{"formula": "amorphous InGaZnO4 (cooled at 3 K/ps)", "case": "nearest metal to an H on metal at an O vacancy holding one H (charge -1; with two electrons trapped on metals)", "xc": "r²SCAN ΔSCF", "remark": "not checked against measurements; a learned potential made the glass; most sites may ionize in a larger cell; some sites include a lasting rearrangement of the glass; most sites are probably less stable than at charge +1", "scatter (1σ) of the core-level Ga 2p binding-energy shift (over 6 sites where that is Ga) [eV]": 0.30}
{"formula": "gas-phase dissociative electron attachment e⁻ + ZnEt(NiPr2) → ZnEt + NiPr2⁻", "xc": "PBE0-D3(BJ)//ωB97X-D3(BJ)", "remark": "not checked against measurements", "thermochemical threshold energy at 0 K [eV]": 2.26}
{"formula": "an isolated pair of neutral Rh and Cd atoms", "case": "lowest electronic state found, relative to the separate atoms", "xc": "scalar-relativistic r²SCAN", "remark": "not checked against measurements", "interaction energy (0.8 Å apart) [eV]": 589.2, "interaction energy (0.9 Å apart) [eV]": 360.5, "interaction energy (1 Å apart) [eV]": 230.4, "interaction energy (1.1 Å apart) [eV]": 149.8, "interaction energy (1.2 Å apart) [eV]": 97.96, "interaction energy (1.3 Å apart) [eV]": 63.95}
{"formula": "B at a subsurface interstitial site of Al(111)", "case": "B: 2.0 at./nm², strongest-binding site ≤ 2.15 Å deep", "xc": "rev-vdW-DF2", "vibrational frequency of B in the fixed host (lowest of three modes) [cm⁻¹]": 486, "vibrational frequency of B in the fixed host (middle of three modes) [cm⁻¹]": 504, "vibrational frequency of B in the fixed host (highest of three modes) [cm⁻¹]": 510}
{"formula": "clean W(110)", "case": "isopropoxodimethylaluminium adsorbed on a full inhibitor layer of (dimethylamino)trimethylsilane (bound by SiMe3(NMe2) → SiC5H14N* + ½ H2; 2.0 per nm²), less one molecule per cell,, 1.48 nm² supercell", "xc": "transition-state theory on optB88-vdW//r²SCAN+rVV10", "remark": "not checked against measurements; with estimated vibrations", "Arrhenius activation energy of molecular desorption (250 °C) [eV]": 2.66, "log10 of the rate constant of molecular desorption in s⁻¹ (150 °C)": -11.8, "log10 of the rate constant of molecular desorption in s⁻¹ (250 °C)": -5.8, "log10 of the rate constant of molecular desorption in s⁻¹ (350 °C)": -1.7}
{"formula": "boron carbide", "sg": "Cm, #8", "case": "Naᵢ defect", "xc": "DD-RSH-CAM", "remark": "this charge state isn't settled", "distance from the Na atom to its nearest neighbour, B (charge -1) [Å]": 2.01}
{"formula": "aqueous-phase [CoBr(H₂O)₅]+", "case": "octahedral, S = 3/2", "xc": "ωB97M-V/SMD//B3LYP-D4 with no outer waters", "HOMO energy [eV]": -9.234, "LUMO energy (may be a diffuse state) [eV]": 0.425, "continuum solvation energy [kJ/mol]": -370.6, "dipole moment (about the center of mass) [D]": 14.82}
{"formula": "dissociative electron attachment to gas-phase VOCl₂ yielding Cl⁻ and VOCl", "xc": "B2GP-PLYP-D3(BJ)//ωB97X-D3(BJ)", "remark": "not checked against measurements", "thermochemical threshold energy at 0 K [eV]": 0.76}
{"formula": "electron-impact ion-pair formation from gas-phase (SiF₃)₂O giving rearranged SiF₃OSiF₂⁺ and F⁻", "case": "parent molecule: hexafluorodisiloxane", "xc": "ωB97M-V//ωB97X-D3(BJ)", "remark": "not checked against measurements", "thermochemical threshold energy at 0 K [eV]": 11.90}
{"formula": "perovskite-phase CaHfO₃", "case": "film orientation: (111), biaxial strain: +2%, SG: P21/c, axes: pseudocubic, a ≤ b ≤ c", "xc": "LDA", "remark": "not checked against measurements", "lattice constant a [Å]": 3.951, "lattice constant b [Å]": 3.951, "lattice constant c [Å]": 3.982, "volume per formula unit [Å³]": 62.10, "mean bond angle at the anions that join octahedra [degrees]": 145.5, "largest deviation of a cell angle from 90° [degrees]": 1.9}
{"formula": "Cu", "sg": "Fm-3m", "case": "solute Ru on the (111) surface, unreconstructed, with the A step (close-packed, with a square microfacet), on the vicinal (557) surface with terraces 12.4 Å wide, one Ru per 7.6 Å of step", "xc": "PBEsol", "remark": "not checked against measurements", "binding energy to the step (from its best terrace site to its best step site, positive if it gathers at steps) [eV]": 0.12, "change in the step energy per length (on moving the Ru from the terrace to the step) [meV/Å]": -16, "log10 of the ratio of its best step site's occupancy to its best terrace site's (dilute Boltzmann estimate at 25 °C)": 2.0, "log10 of the ratio of its best step site's occupancy to its best terrace site's (dilute Boltzmann estimate at 200 °C)": 1.3, "log10 of the ratio of its best step site's occupancy to its best terrace site's (dilute Boltzmann estimate at 400 °C)": 0.9}
{"formula": "CH4 adsorbed on bare InP(110)", "case": "coverage 0.68 per nm², intact", "xc": "rev-vdW-DF2//r²SCAN+rVV10", "remark": "the same calculation in r2SCAN+rVV10 missed its lab check", "adsorption energy (negative if bound) [eV]": -0.16}